DFT results

Within PBEsol, KAgN₂S₆ (#160) is found to have a density of states within about 0.4 eV of the Fermi level of 0.426 states/eV per atom and a highest zone-centre vibration of the computed cell of 843.7 cm⁻¹.